Computed values

Crystal & Symmetry & Method & Result \\
\hline
monoclinic YAu11In & C2/m & r2SCAN & imaginary part of the interband dielectric function at 3 eV 8.9; imaginary part of the interband dielectric function at 5 eV 4.7 \\
trigonal PaPdSi & P3m1 & r2SCAN & CIELAB lightness 76; CIELAB a* 7; colour coordinate b* 0.00; colour coordinate C* (CIELAB) 7 \\
triclinic MgMn5Ti(PO4)6 & P1 & r2SCAN+U & principal EFG component Vzz at the Mg site 2.25 ×10²¹ V/m²; EFG asymmetry parameter η at the Mg site 0.72; Mg quadrupolar coupling constant CQ (absolute value) 10.8 MHz; highest zero-field quadrupole resonance frequency of the Mg nuclei 3.00 MHz; principal EFG component Vzz at the Ti site 1.73 ×10²¹ V/m²; EFG asymmetry parameter η at the Ti site 0.42 \\
orthorhombic V3CSb & Cmcm & r2SCAN & principal EFG component Vzz at the C site -0.26 ×10²¹ V/m²; EFG asymmetry parameter η at the C site 0.31; principal EFG component Vzz at the Sb site 18.1 ×10²¹ V/m²; EFG asymmetry parameter η at the Sb site 0.46; Sb quadrupolar coupling constant CQ (absolute value) 237 MHz; highest zero-field quadrupole resonance frequency of the Sb nuclei 68.5 MHz \\
monoclinic PbFeCl5 & C2/c & r2SCAN+U+rVV10 & theoretical direct band gap 1.36 eV; theoretical band gap including spin-orbit coupling 1.30 eV \\
BiSn5Te4 & I4/mmm & r2SCAN+rVV10 & free-carrier plasma energy without interband screening 3.36 eV; lowest principal unscreened plasma frequency 2.68 eV; position of the lowest plasmon resonance 14.70 eV; plasmonic FOM (−Re ε/Im ε) at 633 nm 0.83; fraction of incident sunlight absorbed by an opaque specimen 27 %; fraction of daylight transmitted by a 10-nm-thick film 13 % \\
Y4C2TeS & P-6m2 & r2SCAN & real part ε1 of the complex permittivity for 633 nm light 8.9; imaginary part of the relative permittivity at 633 nm 6.1 \\
trigonal NaNiInCl6 & P-31c & HSE06 & theoretical energy gap 4.66 eV \\
tetragonal KIrCl2F4 & P4_2/mcm & r2SCAN & Cl quadrupolar coupling constant CQ (absolute value) 41.9 MHz; highest zero-field quadrupole resonance frequency of the Cl nuclei 21.5 MHz; principal EFG component Vzz at the F site 17.7 ×10²¹ V/m²; EFG asymmetry parameter η at the F site 0.29 \\
monoclinic YTiO3Br & C2/m & r2SCAN & average Bader volume of Y 13.3 Å3; average Bader volume of Ti 7.1 Å3; average Bader volume of O 13.9 Å3; average Bader volume of Br 32.4 Å3 \\
trigonal HoY2N3 & P-3m1 & r2SCAN & conduction-band density-of-states effective mass 0.62 mₑ; electron effective density of states (Nc) at 300 K 1.2e+19 cm⁻³; gap to the next-higher conduction band 3.34 eV; effective mass of a hole (m*h) 0.50 mₑ; hole density-of-states effective mass 1.2 mₑ; VB effective density of states at 300 K 3.5e+19 cm⁻³ \\
monoclinic cesium dimolybdate & C2/m & r2SCAN+rVV10 & electron effective mass m* 4.60 mₑ \\
monoclinic Tl3CeSc2S6 & C2/m & r2SCAN+rVV10 & electron effective mass m* 1.40 mₑ \\
cubic ScPdAuIn & F-43m & r2SCAN & volume-normalised absorption cross-section of a small spherical particle in water over 400–700 nm 24 μm²/μm³; volume-normalised absorption cross-section of a small spherical particle in water over 700–1350 nm 4.4 μm²/μm³ \\
rhombohedral Hf6O & R-3 & r2SCAN & principal EFG component Vzz at the Hf site -8.70 ×10²¹ V/m²; EFG asymmetry parameter η at the Hf site 0.74; Hf quadrupolar coupling constant CQ (absolute value) 709 MHz; highest zero-field quadrupole resonance frequency of the Hf nuclei 143 MHz; principal EFG component Vzz at the O site -0.11 ×10²¹ V/m²; EFG asymmetry parameter η at the O site 0.00 \\
monoclinic TlRuH2F8 & C2/m & r2SCAN+rVV10 & spacing between the uppermost valence band and the next one of like spin 0.24 eV \\